formula	system	method	remark	Mo–C separation at the saddle point for the bond that breaks [Å]	lower bound on the saddle-point imaginary frequency [cm-1]
clean C54-TiSi$_2$(001)	reaction Mo(cht)(CO)3 → Mo(cht)(CO)2* + CO* (Mo(cht)(CO)3 = tricarbonyl(cycloheptatriene)molybdenum), 1.57 nm² supercell	r2SCAN+rVV10	a structure isn't fully relaxed; other bonds change too; the slab has a lower form	2.23	324
clean Cu(111)	reaction Mo(cht)(CO)3 → Mo(cht)(CO)2* + CO* (Mo(cht)(CO)3 = tricarbonyl(cycloheptatriene)molybdenum), 0.88 nm² supercell	r2SCAN+rVV10	-	2.66	156